Computed values

gas-phase electron-impact dissociative ionization Fe(CO)$_{4}$(NH$_{3}$) + e⁻ → NH$_{3}$⁺ + Fe(CO)$_{4}$ + 2e⁻ by ωB97M-V//ωB97X-D3(BJ) (remark: not checked against measurements; the double hybrid and the other functionals disagree; a ground state's spin is unsure) → thermodynamic threshold energy at 0 K 10.99 eV
gas-phase dissociative ionization e⁻ + RhCp(CO) → RhCp + CO⁺ + 2 e⁻ by PBE0-D3(BJ)//ωB97X-D3(BJ) (remark: not checked against measurements; a ground state's spin is unsure) → thermodynamic threshold energy at 0 K 16.00 eV
the gas-phase dissociative electron attachment e⁻ + MoCl(OH) → MoCl⁻ + OH by B2GP-PLYP-D3(BJ)//ωB97X-D3(BJ) (remark: not checked against measurements; a ground state's spin is unsure) → thermodynamic threshold energy at 0 K 3.01 eV
reaction V(O)H$_{2}$(g) + e⁻ → VH$_{2}$⁻(g) + O(g) by ωB97M-V//ωB97X-D3(BJ) (remark: not checked against measurements; unsure, as CCSD(T) disagrees) → thermodynamic threshold energy at 0 K 5.28 eV
gas-phase dissociative electron attachment e⁻ + Ti(NHMe)(OMe)3 → Ti(OMe)3 + NHMe⁻ by r²SCAN-D4//ωB97X-D3(BJ) (remark: not checked against measurements) → thermodynamic threshold energy at 0 K 2.96 eV
e + CH$_{3}$CF$_{2}$ → F + CH$_{3}$CF+ + 2e (dissociative ionization, gas phase), parent molecule: 1,1-difluoroethyl radical by ωB97M-V//ωB97X-D3(BJ) (remark: not checked against measurements) → thermodynamic threshold energy at 0 K 13.54 eV
gas-phase dissociative ionization e⁻ + Si(tBu)Cl2 → SiCl2 + tBu⁺ + 2 e⁻ by r²SCAN-D4//ωB97X-D3(BJ) (remark: not checked against measurements) → thermodynamic threshold energy at 0 K 8.48 eV
the gas-phase dissociative ionization e⁻ + RuFCl2 → RuFCl⁺ + Cl + 2 e⁻ by ωB97M-V//ωB97X-D3(BJ) (remark: not checked against measurements) → thermodynamic threshold energy at 0 K 12.44 eV
dissociative electron capture by gaseous C$_{2}$F$_{3}$Br to give CFBrCF + F⁻, parent molecule: bromotrifluoroethylene by B2GP-PLYP-D3(BJ)//ωB97X-D3(BJ) (remark: not checked against measurements) → thermodynamic threshold energy at 0 K 1.99 eV
the gas-phase dissociative ionization e⁻ + SiH(OMe)3 → SiH(OMe)2⁺ + OCH3 + 2 e⁻ by r²SCAN-D4//ωB97X-D3(BJ) (remark: not checked against measurements) → thermodynamic threshold energy at 0 K 11.35 eV
gas-phase dissociative ionization e⁻ + TiCl4(NCMe) → TiCl4 + MeCN⁺ + 2 e⁻, NCMe: acetonitrile by ωB97M-V//ωB97X-D3(BJ) (remark: not checked against measurements) → thermodynamic threshold energy at 0 K 12.24 eV
gas-phase ion-pair formation e⁻ + ZrF4(NCMe) → ZrF4⁻ + MeCN⁺ + e⁻, NCMe: acetonitrile by r²SCAN-D4//ωB97X-D3(BJ) (remark: not checked against measurements) → thermodynamic threshold energy at 0 K 11.85 eV